Computed values

Within transition-state theory on ωB97M-V//r2SCAN+rVV10, the reaction [C5H7O2]* + MoO2Cl2 → Cl* + [C5H7O2]MoO2Cl* at a full inhibitor layer of acetylacetone (enol) (bound by Hacac → C5H7O2* + H*; 0.7 per nm²) on non-crystalline SiO2 with 4.1 surface OH groups per square nanometer (1.45 nm² cell, gas at 10 Pa) (remark: not checked against measurements; one patch of a glass that a learned potential made; the product can fall back, so it assumes a further step that takes 1 s; the slab has a lower form; with estimated vibrations) is found to have a log10 of net reaction events per site per second at 250 °C, disregarding competing reactions of -19.0, a log10 of net reaction events per site per second at 400 °C, disregarding competing reactions of -17.8 and a log10 of net reaction events per site per second at 550 °C, disregarding competing reactions of -17.0.